Simulation summary

[DFT-r2SCAN] hafnium orthosilicate (I4_1/amd, no. 141), C_{i} center: nearest-neighbour C–O distance, charge state +4 = 1.25 Å, nearest-neighbour C–O distance, charge state +2 = 1.30 Å, nearest-neighbour C–O distance, charge state 0 = 1.26 Å, nearest-neighbour C–O distance, charge state -1 = 1.40 Å, nearest-neighbour C–O distance, charge state -2 = 1.52 Å